DFT results

Within LC-ωPBE-D3(BJ)/SMD//B3LYP-D4, the aqueous cleavage of the Si-O bond of Si(C(CH3)3)(CH3)2-OSiH3 (a cluster model of a silylated oxide or low-k film) by water (3 further explicit waters, in pure water, direct path with no adduct) (remark: this method missed its lab check; the change with temperature is unreliable) is found to have a per-bond log10 TST rate (rate in s⁻¹) in water alone at T = 80 °C of -12.8 and a per-bond log10 TST rate (rate in s⁻¹) in water alone at T = 160 °C of -9.7.
the wet-etch step in which H3PO4 in water breaks the Si-O bond of the SiO2 cluster model Si(OH)3-OSiH3 (no additional explicit waters, 1 M etchant, associative pathway) was studied in ωB97M-V/C-PCM//B3LYP-D4 (remark: this method missed its lab check; the change with temperature is unreliable), where its log10(k_Eyring/s⁻¹) per bond at 80 °C with 1 mol/L etchant equals 0.0 and its log10(k_Eyring/s⁻¹) per bond at 160 °C with 1 mol/L etchant equals 0.6.
Within LC-ωPBE-D3(BJ)/SMD//B3LYP-D4, the aqueous cleavage of the Si-H bond of Si(OH)-H on an edge of a ten-atom cage cut from silicon and capped with H, as on a (100) face (a cluster model of silicon) by F⁻ with NH4⁺ (3 additional explicit water molecules, 1 M preassociated etchant, associative pathway) (remark: this method missed its lab check; the change with temperature is unreliable) is found to have a log10 k (Eyring, per bond, k in s⁻¹, 80 °C, 1 M preassociated etchant) of -0.3.